PBEsol predicts that a (10-10) slab of Be3N2 (~7 Å thick) has an ionisation energy of 5.10 eV.
PBEsol+D3(BJ) predicts that the (100) surface of In4AlN5 (space group I-4m2) (6.9 Å film) (remark: doubtful: the cells may differ in a second way, such as a distortion that only some of them made, so their differences needn't come from the stated change) has an ionisation energy of 5.25 eV.